Calculated properties

Q: What does PBEsol+D3 give for F2N2Zn [C2/m] (remark: doubtful: the cell isn't fully relaxed; without LO-TO splitting)?
A: The top zone-centre optical mode is 2293 cm⁻¹.

Q: What does PET-OMat-S (machine-learned potential) give for potassium calcium bromide [Cmcm] (-2.25% (001) biaxial strain) (remark: without LO-TO splitting)?
A: The top zone-centre optical mode is 210 cm⁻¹.